First-principles data

When the ligand redistribution IrH2F4(g) + SiH4(g) → IrH3F3(g) + SiH3F(g) is calculated with ωB97X-D3(BJ) (remark: a species has a lower, rearranged form), the length of the reacting Ir–F bond in the first reactant is 1.89 Å, the MBO(Ir–F) for the reacting bond in the first reactant is 0.82 and the q_Hirshfeld(Ir) in the first reactant is 0.66 e.